## ferroelectric o-phase (Pca21) Hf0.5Zr0.5O2 (001) layer between two grounded W (110) contacts, 8 cation planes thick, ordered alloy, bcc W strained to fit the film, abrupt single-domain model, polarization counted from cubic fluorite, with Ru in place of the metal of the electrode's first plane at its top interface, polarized away from the top interface, planes counted from the interface that the polarization points away from
r²SCAN+rVV10 results
remark: not checked against measurements
out-of-plane polar cation–anion displacement δ_z in cation plane 2: 0.28 Å
out-of-plane polar cation–anion displacement δ_z in cation plane 3: 0.29 Å
out-of-plane polar cation–anion displacement δ_z in cation plane 4: 0.29 Å
out-of-plane polar cation–anion displacement δ_z in cation plane 5: 0.30 Å
out-of-plane polar cation–anion displacement δ_z in cation plane 6: 0.30 Å
out-of-plane polar cation–anion displacement δ_z in cation plane 7: 0.30 Å

## the gas-phase protolysis Nb(OH)2Cl3 + H2O → Nb(OH)3Cl2 + HCl
ωB97M-V//ωB97X-D3(BJ) results
remark: this method missed its lab check on transition metals' reaction enthalpies
298 K reaction enthalpy: -1.1 kJ/mol
reaction Gibbs free energy (T = 100 °C, p = 1 bar): -3.5 kJ/mol
reaction Gibbs free energy (T = 200 °C, p = 1 bar): -4.5 kJ/mol
reaction Gibbs free energy (T = 300 °C, p = 1 bar): -5.6 kJ/mol
reaction Gibbs free energy (T = 400 °C, p = 1 bar): -6.8 kJ/mol

## w-aluminum nitride, B–S defect pair (B_Al–S_N), charge 0, spin 1/2, about Cs symmetry, nucleus: Al with 4 N at 1.90 to 1.97 Å, 3.24 Å from the atom with the most spin
PBEsol on HSE06 geometries results
remark: this charge is never the stable one
²⁷Al nuclear quadrupole coupling constant (NQCC): 2.91 MHz
net spin within the atom's Voronoi cell: 0.028 electrons

## a-InGaZnO (In:Ga:Zn = 2:2:1), O atom (of a hydroxyl; neighbours Zn at 1.99 Å (which has 4 O), In at 2.15 Å (6 O); H at 0.986 Å; 0.99 Å from the defect) at interstitial H (charge +1; as a hydroxyl; nearest metals Zn at 2.3 Å, Zn at 2.5 Å, In at 2.7 Å, Ga at 2.9 Å and Ga at 3.0 Å), 1 eV broadening, energy scale calibrated to ZnO's measured peak
r²SCAN with a full core hole results
remark: not checked against measurements; a learned potential made the glass; includes a lasting rearrangement of the glass
σ_peak (O K-edge absorption, 1st of 2 peaks): 1.01 Mb
maximum cross-section σ_max of O K-edge absorption peak 2 of 2: 1.45 Mb

## β-Ga2O3 [C2/m], P on O's site, on the O site with 3 Ga neighbours at a mean 1.91 Å, net spin 1 μB at charge +2 and 0 μB at charge +1, in a metastable form at charge +1
DFT-r2SCAN results
remark: one charge is never the lowest (negative U); such energies were too low in their lab check
classical (Franck-Condon) emission energy for radiative electron capture at charge +2: 0.59 eV
Franck-Condon photoionization energy for electron release from charge +1: 2.72 eV

## adsorbed manganese cluster of 6 atoms on clean TaC(100), lowest form found, unreacted with the surface
r²SCAN+rVV10 results
remark: this method missed its lab check
energy gain per atom on clustering of isolated adatoms (positive if clustering is favorable): 0.82 eV
E_detach (one atom to an isolated adatom): 1.08 eV
per-atom atomisation energy of the adsorbed cluster into gas-phase atoms, leaving the clean slab: 3.01 eV
ΔE of fission into supported clusters of size 4 and 2: 0.99 eV
ΔE of fission into supported clusters of size 3 and 3: 1.41 eV

## Si0.5Ge0.5(001)-(2×1) at the Si in-plane lattice parameter (ε = −2.0%), otherwise clean, reaction In(CH3)2* → InCH3* + CH3* (decomposition of an adsorbed fragment; the group's CH3 moves to a surface Si atom that is three or more bonds from its site, and its In atom bonds to a surface Si atom that is two bonds from its site) at the two atoms of one dimer (Si-In(CH3)2 and Si-CH3), 2.36 nm² cell
HSE06-D3(BJ)//r²SCAN+rVV10 results
remark: r2SCAN+rVV10 missed its lab check on barriers; a state with two lone dangling bonds may have a lower, spin-polarized form; one random arrangement of the alloy
E_act, measured from the start of the reaction coordinate: 0.01 eV
E_a,rev: 1.32 eV

## atomic F on the Si-terminated PtSi(011) surface, axes b < a < c, the most weakly bound atom of an adsorbed layer of 5.1 F atoms/nm² (4 per cell), with the others left on the surface, most stable site
rev-vdW-DF2 results
smallest of the three fluorine vibration frequencies in the rigid-lattice approximation: 42 cm^-1
F local vibrational mode (LVM) frequency, middle of three, host frozen: 114 cm^-1
highest of three vibrational eigenfrequencies with only the F atom free to move: 649 cm^-1

## protolytic elimination of CH4 from AlH(CH3)2 + CH3CH2OH to form AlH(CH3CH2O)(CH3) in the gas phase
ωB97X-D3(BJ) results
ΔS‡(298 K, 1 bar) relative to separated reactants on the singlet surface: -175.5 J/(mol K)
ZPVE term in the enthalpy barrier for the singlet channel with respect to infinitely separated reactants: -1.4 kJ/mol

## an O vacancy with added H near the interface of HfO2/SiO2 on Si(001) (model 2), 0.8 Å into the amorphous SiO2 from interface 1, the upper (001) face of Si against SiO2
DFT-HSE06 results
remark: one site in one model; the passivant doesn't stay bonded at the defect; this method missed its lab check
one third of the trace of the 29Si hyperfine tensor A, atom with the most spin, charge state 0: -277.2 MHz

## non-crystalline Ga-Zn oxide of metal composition Ga:Zn = 2:1, O atom (bonded to 2 Ga and 1 Zn; 3.22 Å from the defect) at an O vacancy (charge 0; the missing O was bonded to 3 Ga; nearest metals Ga at 1.4 Å, Ga at 1.6 Å, Ga at 2.0 Å, Zn at 3.4 Å and Ga at 3.5 Å)
DFT-r2SCAN results
remark: such values missed their lab check; a learned potential made the glass
¹⁷O C_Q: -4.81 MHz
η (EFG): 0.89

## amorphous Si3N4 with 4.3 NH2 and 4.3 NH per nm², band of the rock of NH2 bonded to Si (the higher in wavenumber of 2 such; one mode per cell) at the reacting site after the step N-H* + Hf(NMe2)4 → N-Hf(NMe2)3* + HNMe2, 1.2 nm² cell
r²SCAN+rVV10 results
remark: such values missed their lab check in r2SCAN+rVV10; one small patch, and a learned potential made the glass; the product may have lower forms
harmonic normal-mode frequency: 911 cm^-1
harmonic frequency ω of the deuterated analog (D for H): 715 cm^-1

## the reaction CH3NCH2* → CH3NCH* + H* on Al-terminated D023-ZrAl3(110)
r²SCAN+rVV10//rev-vdW-DF2 results
remark: not checked against measurements
Δ_rE for separately adsorbed species: -0.19 eV

## ordered In0.125Al0.875N [Cm, #8], Li dopant on an In site, an ordered alloy
r²SCAN with HSE06 band edges + a polaron self-interaction correction results
remark: an unsure finite-size correction; the host's gap may be too narrow
(1-/2-) charge transition level above the VBM: 2.12 eV
(1-/2-) charge transition level below the CBM: 2.41 eV

## five-coordinate site of α-AlF3(01-12), reaction Al(CF3COO)3* → Al vacancy + Al(CF3COO)3(g) at a top Al atom (originally bonded to 5 F), 1.92 nm² cell
RPBE//r²SCAN+rVV10 results
remark: not checked against measurements; a state may be metastable
E_des of the etch product: 1.47 eV

## Ru(0001), with a quarter layer of O in hcp hollows (2×2), C atom (bonded to H and 2 C; one of 5 alike) of intact adsorbed (benzene)(1,3-cyclohexadiene)ruthenium, coverage 0.99 per nm²
r²SCAN ΔSCF on r²SCAN+rVV10 geometries results
remark: not checked against measurements; partly dissociated, with a bond stretched by over 18%; at best metastable, as a reacted form is lower
core-level C 1s binding-energy shift (relative to C bonded to H, 2 C and Ru in gaseous Ru(C6H6)(chd), a mean over 6 such atoms, after adding the adsorbate-free surface's work function): -1.10 eV
initial-state part of the C 1s shift (relative to C bonded to H, 2 C and Ru in gaseous Ru(C6H6)(chd), a mean over 6 such atoms, after adding the adsorbate-free surface's work function): 0.73 eV
final-state (screening) part of the C 1s shift (relative to C bonded to H, 2 C and Ru in gaseous Ru(C6H6)(chd), a mean over 6 such atoms, after adding the adsorbate-free surface's work function): -1.83 eV

## single Si-for-Ni substitution 4.3 Å under the terminating Al plane of NiAl(100)
r²SCAN+rVV10 on rescaled rev-vdW-DF2 geometries results
remark: the same calculation in rev-vdW-DF2 missed its lab check on pure metals; the clean slab may be magnetic
ΔE for host + Si(s) → host with Si replacing one Ni + Ni(s, ferromagnetic): 2.34 eV

## HfO2 on Si(001), O atom (bonded to 3 Hf at 2.03 to 2.28 Å; 2.4 Å from the defect's centre; 2.8 Å into the amorphous HfO2 from the interface) at an O vacancy (charge 0; 2.7 Å into the amorphous HfO2 from the interface) in a stack
DFT-HSE06 results
remark: one small model of the interface
ground-state intrinsic atomic orbital charge q_IAO of O: -0.78 e

## NH2/H-terminated Si(100)-(2×1) (one of each per dimer, all NH2 on the same side of the dimer row), surface Si atom (bonded to N and Si, and to F and N of the adsorbate; 0.4 Å below the adsorbate-free surface's top heavy atom) beside reacted NF3 (split into N (on Si) and 3 × F (on Si)), coverage 0.85 per nm²
r²SCAN+rVV10 results
remark: other products may be lower
bonded Si–N distance: 1.69 Å
Si-Si bond distance: 2.41 Å
r(Si_surf–F_ads): 1.62 Å
r(Si_surf–N_ads): 1.77 Å

## SiO2(101) (α-cristobalite, 4.9 single silanols/nm²), reaction O-SiH3* + AcOH → O-SiH2(OAc)* + H2 (co-reactant's ligand exchange; following O-H* + SiH3(NiPr2) → O-SiH3* + HNiPr2; the grafted Si is bonded to one O of the surface), 1.63 nm² cell
r²SCAN+rVV10 results
E_HOMO (slab, vs. vacuum, after reaction, any gas product removed): -7.37 eV
lowest unoccupied eigenvalue of the final-state slab (E_vac = 0, any gas-phase product removed): -1.67 eV
change in outward dipole moment per cell from the pre-reaction to the post-reaction surface (any gaseous product removed): -0.20 e Å

## aqueous conversion of [Hf(C2O4)2(OH)(H2O)2]⁻ (pentagonal bipyramidal, singlet, ligand bound by 4 carboxyl O) to [Hf(C2O4)2(OH)(H2O)3]⁻ (dodecahedral, singlet, ligand bound by 4 carboxyl O), balanced by liquid water; ligand, in any protonation state: oxalate
PBE0-D3(BJ)/SMD//B3LYP-D4 with no outer waters results
remark: not checked against measurements
ΔG⦵ at 25 °C: 30.7 kJ/mol

## ordered Hf0.5Zr0.5O2 [Pc, #7], C–La defect pair (C_O–La_Zr), polar orthorhombic phase, Hf and Zr in alternate (001) planes, charge 0, spin 1/2, on the O site with 1 Hf and 2 Zr at a mean 2.11 Å, about C1 symmetry, nucleus: Hf with 6 O at 1.99 to 2.28 Å and 1 C at 2.16 Å, 2.16 Å from the atom with the most spin
DFT-HSE06 results
remark: the isotropic part lacks core polarization
A_iso(¹⁷⁷Hf): -12.8 MHz
axial part (A∥ − A_iso)/2 of the ¹⁷⁷Hf hyperfine tensor: 0.57 MHz

## ordered In0.5Al0.5P [P-4m2, #115], interstitial Pt, with the pure elements as reservoirs
rev-vdW-DF2 with HSE06 band edges results
remark: a lower state may be missing; not checked against measurements
defect formation energy with E_F halfway between the VBM and CBM: 1.37 eV
most stable charge state with the Fermi level at midgap: 0.00 e

## the aqueous cleavage of the Si-H bond of Si(SiH3)3-H (a cluster model of silicon) by F⁻, 1 further explicit water, etchant at 1 mol/L, associative path
B3LYP-D4/C-PCM results
remark: this method missed its lab check; with so few waters the barrier may be far off
increase in Gibbs energy at 25 °C across the pair of points setting the barrier in ωB97M-V: 89.9 kJ/mol